Calculated properties

Si2H6* splitting into 2 SiH3* on Si-terminated TaSi2(10-12) precovered with 11.8 Si per nm², 1.53 nm² of surface per periodic cell
functional: rev-vdW-DF2
stretched Si–Si distance of the dissociating bond in the transition state: 2.58 Å
magnitude of the TS imaginary frequency with the slab atoms held fixed: 171 cm^-1
Bader charge on the adsorbate in the transition state (net): 0.01 e
zero-point energy correction to the forward activation energy: -0.05 eV

reaction Si2H6* → 2 SiH3* on Ni-terminated δ-Ni2Si(100) (axes b < a < c) precovered with 13.4 Si per nm², 1.05 nm² of surface per periodic cell
functional: rev-vdW-DF2
stretched Si–Si distance of the dissociating bond in the transition state: 2.61 Å
magnitude of the TS imaginary frequency with the slab atoms held fixed: 239 cm^-1
Bader charge on the adsorbate in the transition state (net): 0.15 e
zero-point energy correction to the forward activation energy: -0.03 eV

reaction Si2H6* → 2 SiH3* on Si-terminated CoSi2(111) precovered with 1.3 iPr-amd per nm², 1.49 nm² cell, iPr-amd: N,N'-diisopropylacetamidinate
functional: rev-vdW-DF2
stretched Si–Si distance of the dissociating bond in the transition state: 2.57 Å
magnitude of the TS imaginary frequency with the slab atoms held fixed: 187 cm^-1
Bader charge on the adsorbate in the transition state (net): -0.18 e
zero-point energy correction to the forward activation energy: -0.03 eV